First-principles data

(1 1 0)-oriented IrIn2 surface (Fm-3m), 11.2 Å film by hybrid DFT (HSE06) -> calculated VBM–CBM gap 0.00 eV